rev-vdW-DF2 predicts that the reaction Al(C2H5)3* → Al(C2H5)2* + C2H5* on Al-terminated θ-CuAl2(001) precovered with 1.1 dmap per nm² (1.83 nm² cell, dmap: 1-dimethylamino-2-propoxide) (remark: this method missed its lab check on clean surfaces' barriers; the saddle has no imaginary mode on a rigid slab; the saddle is mainly another motion than the bond's breaking) has a saddle-point energy with respect to the gaseous reactant of -1.07 eV. RPBE//rev-vdW-DF2 predicts that the reaction (CH3)2NNH2* → N(CH3)2* + NH2* on Ir(111) precovered with 11.6 F per nm² (1.03 nm² cell) (remark: any barrier to entering the layer is left out) has a saddle-point energy with respect to the gaseous reactant of -1.23 eV. r2SCAN+rVV10//rev-vdW-DF2 gives SiI3N(C(CH3)(NCH(CH3)2))(CH(CH3)2)* decomposition to SiI3* and iPr-amd* on NiSi(111) with Ni/Si termination (iPr-amd: N,N'-diisopropylacetamidinate) (remark: the same calculation in rev-vdW-DF2 missed its lab check; only an estimate, as no saddle converged) a saddle-point energy with respect to the gaseous reactant of -0.79 eV. optB88-vdW//rev-vdW-DF2 gives the reaction Al(Me-amd)(CH3)2* → Al(Me-amd)(CH3)* + CH3* on Ru(0001) (Me-amd: N,N'-dimethylacetamidinate) (remark: the same calculation in rev-vdW-DF2 missed its lab check) a saddle-point energy with respect to the gaseous reactant of -2.43 eV. RPBE//rev-vdW-DF2 predicts that the reaction SiF3I* → SiF3* + I* on Si-terminated CoSi2(111) has a saddle-point energy with respect to the gaseous reactant of 0.89 eV. RPBE//rev-vdW-DF2 gives the reaction HCOOH* → HCOO* + H* on Rh(111) precovered with 1.9 (Cp) per nm² (1.57 nm² cell) (remark: any barrier to entering the layer is left out) a saddle-point energy with respect to the gaseous reactant of 0.35 eV. RPBE//rev-vdW-DF2 gives the reaction Mo(CH2CHCH2)Cp(CO)2* → Mo(CH2CHCH2)Cp(CO)* + CO* on Mo(110) precovered with 4.6 H per nm² (1.75 nm² cell) a saddle-point energy with respect to the gaseous reactant of -1.90 eV and a transition-state energy relative to that on the clean surface, both referenced to the gas phase of 0.03 eV. RPBE//rev-vdW-DF2 gives the reaction SiFI3* → SiFI2* + I* on Si-terminated NbSi2(10-12) a saddle-point energy with respect to the gaseous reactant of 0.37 eV. rev-vdW-DF2 gives the decomposition of adsorbed SiH3OC(CH3)(CHC(CH3)(O)) to adsorbed SiH2OC(CH3)(CHC(CH3)(O)) and adsorbed H on the Ru/Si-terminated (110) face of RuSi in the CsCl structure (remark: this method missed its lab check; it probably has a faster way to split) a saddle-point energy with respect to the gaseous reactant of -1.93 eV. rev-vdW-DF2 gives Al(Me-amd)I2* → AlI2* + Me-amd* on Al/Sc-terminated Al3Sc(111) (Me-amd: N,N'-dimethylacetamidinate) (remark: this method missed its lab check; DFT didn't follow the whole path) a saddle-point energy with respect to the gaseous reactant of -1.20 eV. RPBE//rev-vdW-DF2 predicts that the reaction AlH3(N(CH3)3)* → AlH2(N(CH3)3)* + H* on Al/Ni-terminated NiAl(110) precovered with 8.5 CO per nm² (0.94 nm² cell) (remark: the saddle has no imaginary mode on a rigid slab; the layer rearranges into a higher form than its reference, and a lower one may exist) has a saddle-point energy with respect to the gaseous reactant of 1.24 eV and a transition-state energy relative to that on the clean surface, both referenced to the gas phase of 2.19 eV. RPBE//rev-vdW-DF2 gives the reaction cyclo[CH2CH2CH2CH2CH2]* → cyclo[CH2CH2CH2CH2CH]* + H* on Si-terminated IrSi(011) (axes b < a < c) a saddle-point energy with respect to the gaseous reactant of 1.40 eV. optB88-vdW//rev-vdW-DF2 gives the surface reaction AlH3_ads → AlH2_ads + H_ads on IrAl(110), Al/Ir termination (remark: the same calculation in rev-vdW-DF2 missed its lab check) a saddle-point energy with respect to the gaseous reactant of -3.37 eV. RPBE//rev-vdW-DF2 gives the reaction Co(acac)3* → Co(CH3C(O)CHC(CH2)O)(acac)2* + H* on Al/Co-terminated CoAl(110) (acac: acetylacetonate) a saddle-point energy with respect to the gaseous reactant of 1.74 eV. RPBE//rev-vdW-DF2 gives the reaction CoH(PF3)4* → CoH(PF3)3* + PF3* on Co/Si-terminated CoSi(100) (remark: only an estimate, as no saddle converged) a saddle-point energy with respect to the gaseous reactant of 1.58 eV.